DFT results

NH2 adsorbed on Mo(321) precovered with 2.7 CH2CHCH2 per nm², 1.11 nm² cell by rev-vdW-DF2 => Bader charge on the adsorbate (net) -0.53 e, ΔΦ_ads -0.16 eV, highest unscaled harmonic adsorbate frequency ω_max 3412 cm-1
reaction Si2H6* → 2 SiH3* on Ru(10-15) precovered with 2.4 Me-amd per nm², 1.69 nm² cell, Me-amd: N,N'-dimethylacetamidinate by RPBE//rev-vdW-DF2 (remark: an adsorbate has partly split; an adsorbed state may be short-lived; it may split as it lands; the barrier may be far too high, as the path may not begin at the reactant's lowest pose; only an estimate, as no saddle converged) => intrinsic activation energy of the surface step, from the adsorbed reactant 0.37 eV
amorphous In-Ga-Zn-O (In:Ga:Zn = 3:2:1), 36 In atoms, defect-free, melt-quenched sample 5 by r2SCAN (remark: not checked against measurements; a learned potential made the glass) => one-sigma scatter of initial-state 1s BE shifts among In atoms 0.28 eV, most negative In 1s core-level binding-energy shift from the average (initial-state approximation) -0.63 eV, ΔBE_max(In 1s) (initial-state approximation, referenced to the site average) 0.51 eV
the reaction Ni(CH2CHCH2)(Cp)* → Ni(CH2CHCH2)* + (Cp)* on Si-terminated NiSi2(111) precovered with 5.2 H per nm², 1.15 nm² cell by rev-vdW-DF2 (remark: this method missed its lab check on clean surfaces' barriers; DFT didn't follow the whole path; the clean surface's value is doubtful) => TS energy shift, covered minus clean surface, gas-referenced 0.26 eV
a-Ga-Zn-O (cation ratio Ga:Zn = 1:2), O atom (bonded to 1 Ga and 2 Zn; 3.85 Å from the defect) at an O vacancy holding one H (charge -1; as H on metal; the missing O was bonded to 1 Ga and 3 Zn; nearest metals Zn at 1.8 Å, Zn at 1.9 Å, Ga at 2.3 Å, Zn at 2.4 Å and Zn at 3.3 Å) by r2SCAN (remark: not checked against measurements; a learned potential made the glass; metals trap two of the electrons, and in HSE06 such forms are almost never as stable as charge +1; includes a lasting rearrangement of the glass; without the cell's charged background, about 0.2 eV higher per unit of positive charge; with the core hole its sign may differ) => initial-state O 1s core-level binding energy shift relative to the O average in the defect-free film -0.60 eV, O 1s BE shift (initial state only, same atom, defective minus pristine) 0.02 eV
amorphous InGaZnO₄ generated with a cooling rate of 270 K/ps, O atom (neighbours Ga at 1.85 Å (which has 4 O), Ga at 1.90 Å (4 O), Ga at 1.98 Å (5 O)), undefected host, quenched structure no. 6, broadening width 1 eV, energies corrected to reproduce the experimental peak in ZnO by r2SCAN with a full core hole (remark: such values missed their lab check; a learned potential made the glass) => O K-edge onset energy (σ = 0.25 Mb) 532.71 eV, intensity-weighted mean energy of the O K-edge absorption (528–548 eV) 538.67 eV, X-ray absorption peak energy E_p (O K edge, 1st of 4 peaks) 534.6 eV, E_peak (O K-edge XAS, 2nd of 4 peaks) 536.5 eV, O K-edge XANES peak position (peak 3 of 4) 539.3 eV, oxygen K-edge absorption peak energy (4th of 4 peaks) 545.9 eV
amorphous In-Ga-Zn-O (In:Ga:Zn = 1:4:1), In atom (bonded to 5 O and 1 H; to 5 O without the defect; 2.10 Å from the defect) at interstitial H (charge -1; as H on metal; nearest metals In at 1.9 Å, In at 2.1 Å, Ga at 2.8 Å, In at 3.0 Å and Ga at 3.0 Å) by r2SCAN (remark: such values missed their lab check, which had only other elements; a learned potential made the glass; usually not the lowest form at this charge) => C_Q(¹¹⁵In) 120 MHz, electric field gradient asymmetry parameter 0.20
gas-phase ion-pair formation e⁻ + Se(NH2)(OtBu) → Se(OtBu)⁺ + NH2⁻ + e⁻ by r2SCAN-D4//ωB97X-D3(BJ) (remark: not checked against measurements) => E_th (thermochemical, 0 K) 9.93 eV
the reaction AlH(CH3)2* → Al(CH3)2* + H* on Al/Ni-terminated NiAl(110) precovered with 5.3 CH3 per nm², 0.94 nm² cell by harmonic transition-state theory on r2SCAN+rVV10//rev-vdW-DF2 (remark: the same calculation in rev-vdW-DF2 missed its lab check on clean surfaces' barriers) => log10 of the forward rate coefficient in s⁻¹ at 200 °C 10.7, log10 of the forward rate coefficient in s⁻¹ at 300 °C 11.2, log10 of the forward rate coefficient in s⁻¹ at 400 °C 11.5, log10 k_b (s⁻¹ per site, unit coverages) at 300 °C 10.0, decadic logarithm of the reactive sticking coefficient at 300 °C in the absence of blocking by the layer 0.0
wurtzite GaN with Mg on 25% of the cation sites and Sn on 25% of the cation sites, stress-free, one quasi-random Ga24Mg12Sn12N48 cell, uniform polarization reversal through the layered hexagonal structure by r2SCAN+rVV10 => cell volume per cation at the saddle point 24.12 Å3, c/a ratio in the transition-state geometry 1.329, computed E_g (at the transition state) 0.65 eV
cleavage of the Si–Si bond in the Si cluster model Si(SiH₃)₂F-SiH₃ by aqueous NH₂O⁻, microsolvated by 3 extra waters, 1 mol/L etchant, associative route by ωB97M-V/SMD//B3LYP-D4 (remark: this method missed its lab check; no saddle was found, so a constrained structure stands in for it) => activation free energy from the separated reactants to the first transition state (Si–O bond formation) at 25 °C 27.2 kJ mol⁻¹
clean monoclinic HfO₂(1̄11) surface, surface O atom (bonded to 2 Hf, and to Zr of the adsorbate; 0.1 Å above the adsorbate-free surface's top heavy atom) beside the adsorbed product of the step ZrCp(NMe2)3 → Zr(C5H5)(NMe2)2* + NMe2*, coverage 0.76 × 10¹⁴ cm⁻² by r2SCAN on r2SCAN+rVV10 geometries (remark: the product may have lower forms) => Bader effective charge of oxygen in the ground state -1.26 e, net Bader charge of the core-ionized oxygen atom, core-hole charge included -0.78 e
elementary step SiCl₂SiCl₃* + * → SiCl₃* + SiCl₂* on Si-terminated Mo₅Si₃(110) by optB88-vdW//rev-vdW-DF2 (remark: not checked against measurements) => surface reaction energy ΔE, each adsorbate in its own cell -0.58 eV
reaction of the SiCN model cluster Si(CH₃)₂(NH₂)-NHSiH₃ with two molecules of HF in water that breaks the Si–N bond, 3 additional explicit water molecules, 1 M preassociated etchant, associative pathway by LC-ωPBE-D3(BJ)/SMD//B3LYP-D4 (remark: this method missed its lab check; ωB97M-V's Si-N barriers are far below those from measured etch rates) => ΔG‡ at 25 °C (maximum rise in G from the reactants or any prior minimum) 35.1 kJ mol⁻¹, log10(k_Eyring/s⁻¹) per bond at 25 °C with 1 mol/L pre-associated etchant 6.6
regular Si atom (as a self-trapping site) near the interface of La-doped HfO2/SiO2 on Si(001), first SiO₂/a-HfO₂ interface (no. 2), 0.6 Å inside the HfO₂, site coordination 4 O by r2SCAN (remark: one site in one model; shallow levels aren't counted) => equilibrium charge state for any Fermi level position in the Si gap 0.00 e
TiTaN₂ (titanium tantalum nitride) (space group I4₁/amd), Ga incorporated on the N sublattice, atomically ordered alloy by r2SCAN (remark: not checked against measurements) => solution energy of Ga relative to bulk Ga and N₂ 6.80 eV
an extra Mo atom in amorphous TeO2, charge +2, Fermi level at mid-gap, mean over cells' lowest sites by PBEsol on r2SCAN geometries (remark: not checked against measurements; a learned potential made the glass) => E_sol vs. bulk Mo -1.48 eV, dissolution energy with respect to a free Mo atom -8.60 eV
a-In-Ga-O (cation ratio In:Ga = 2:1), O atom (bonded to 2 In and 2 Ga; to 3 In and 1 Ga without the defect; 2.03 Å from the defect) at an O vacancy (charge +2; the missing O was bonded to 2 In and 1 Ga; nearest metals Ga at 2.0 Å, In at 2.2 Å, In at 2.6 Å, In at 3.0 Å and Ga at 3.4 Å) by HSE06 on r2SCAN geometries (remark: such values missed their lab check; a learned potential made the glass) => NQCC C_Q for ¹⁷O 2.88 MHz
TaB₂ (tantalum boride) (space group P6/mmm), Cl bound to the B vacancy, Cl adjacent to 1 B, relative to the vacancy-free host and Cl₂ gas, pure B as reservoir for the removed B by RPBE on rescaled r2SCAN geometries (remark: not checked against measurements; the real crystal is probably full of vacancies, unlike this ideal one) => dissolution energy neglecting zero-point vibrations 8.21 eV, energy of solution corrected for zero-point vibrations using r2SCAN frequencies 8.24 eV
the reaction Al(CH3)2Cl* → Al(CH3)2* + Cl* on Al/Rh-terminated RhAl(110) precovered with 3.0 CH2CHCH2 per nm², 1.01 nm² cell by rev-vdW-DF2 => Al–Cl distance in the transition state, breaking bond 2.78 angstrom, abs(ν_imag) at the TS, rigid slab 28 cm-1, total net Bader charge of the adsorbed species in the TS geometry -0.10 e, ZPVE correction to the forward barrier height -0.02 eV
4H-SiC (space group P63mc), S on C's site next to interstitial N, on the hexagonal site of C, net spin 1 μB at charge 0 and 0 μB at charge -1, in a metastable form at charge -1 by HSE06 (remark: one charge is never the lowest (negative U); one charge would lose its carrier to a band; such energies were too low in their lab check) => vertical photoionisation energy for electron release from charge state -1 0.36 eV, vertical optical emission energy, defect to valence band, charge -1 before capture 2.78 eV
hydroxylated hexagonal La2O3(0001), with 10.0 OH per nm², band of the bend of OH bonded to three La (the lower in wavenumber of 2 such; 5 modes per cell) at the reacting site after the step O-H* + MoO2Cl2 → O-MoO2Cl* + HCl, 1.2 nm² cell by r2SCAN+rVV10 (remark: one of several forms of this termination; the product may have lower forms) => relative contribution of the named vibration to the band 72 %
BN in the cubic F-43m structure with 1.56% of the B atoms replaced by Cd (1.3×10²¹ cm⁻³), neutral dopants on a regular lattice, r2SCAN cell of the dopant-free crystal, SOC off by HSE06 on r2SCAN geometries (remark: not checked against measurements; the valence band edge is ill-defined) => computed mean position of the lowest impurity band in the minority spin channel within the gap above E_VBM 0.45 eV, computed bottom of the lowest minority-spin impurity band in the gap, above the valence band edge 0.31 eV, computed lowest minority-spin in-gap IB top above the VBM 1.08 eV, occupancy of the lowest minority-spin impurity band in the band gap 89 %, Cd-projected weight of the lowest spin-minority gap impurity band 25 %, proportion of the lowest in-gap impurity band localised on the neighbours of Cd (minority spin) 48 %
a-In-Zn-O (cation ratio In:Zn = 1:5), Zn atom (bonded to 4 O; to 5 O without the defect; 3.47 Å from the defect) at an O vacancy holding two H (charge 0; as two H on metals; the missing O was bonded to 4 Zn; nearest metals Zn at 1.9 Å, Zn at 1.9 Å, Zn at 2.3 Å, Zn at 2.4 Å and Zn at 3.1 Å) by r2SCAN (remark: not checked against measurements; a learned potential made the glass; with the core hole its sign may differ) => initial-state Zn 1s core-level binding energy shift relative to the Zn average in the defect-free film 0.13 eV, Zn 1s BE shift (initial state only, same atom, defective minus pristine) 0.25 eV